Fe$_{3}$Co$_{4}$Rh (space group P4/mmm) / r2SCAN / mean Bader charge (Fe): 0.32 e / mean Bader charge (Co): -0.08 e / mean Bader charge (Rh): -0.64 e
La2ZnSe (space group Cmcm) / r2SCAN+rVV10 / mean Bader charge (La): 1.35 e / mean Bader charge (Zn): -1.19 e / mean Bader charge (Se): -1.52 e
La$_{3}$Pt$_{7}$B$_{2}$ (space group R$\bar{3}$m) / r2SCAN / mean Bader charge (La): 1.55 e / mean Bader charge (Pt): -0.74 e / mean Bader charge (B): 0.27 e
La8P3Se4F (space group R-3m) / r2SCAN+rVV10 / mean Bader charge (La): 1.56 e / mean Bader charge (P): -1.93 e / mean Bader charge (Se): -1.45 e / mean Bader charge (F): -0.91 e
La$_{3}$Zn$_{7}$Ga$_{4}$ (space group C2/m) / r2SCAN / mean Bader charge (La): 1.40 e / mean Bader charge (Zn): -0.27 e / mean Bader charge (Ga): -0.58 e
NiZr$_{4}$S$_{8}$ (space group C2/m) / r2SCAN / mean Bader charge (Ni): 0.67 e / mean Bader charge (Zr): 2.09 e / mean Bader charge (S): -1.13 e
LuMnO$_{3}$ (space group P6$_{3}$cm) / r2SCAN+U / mean Bader charge (Lu): 2.22 e / mean Bader charge (Mn): 1.79 e / mean Bader charge (O): -1.34 e
AgTeO$_{3}$ (space group P2$_{1}$/m) / r2SCAN / mean Bader charge (Ag): 0.70 e / mean Bader charge (Te): 2.90 e / mean Bader charge (O): -1.20 e